Calculated properties

- monoclinic HfO2, interstitial oxygen paired with a tungsten dopant on a hafnium site, charge +1, spin 1/2, about C1 symmetry, nucleus: Hf with 8 O at 2.02 to 2.48 Å, 2.17 Å from the atom with the most spin: PBEsol on HSE06 geometries (remark: this charge is never the stable one) net spin on the atom (in its Voronoi cell) -0.010 electrons
- gaseous C5Me5, name: pentamethylcyclopentadienyl radical: binary-encounter-Bethe (BEB) theory on G0W0 levels//ωB97X-D3(BJ) (remark: not checked against measurements) electron energy at the peak of the ionization cross section 70 eV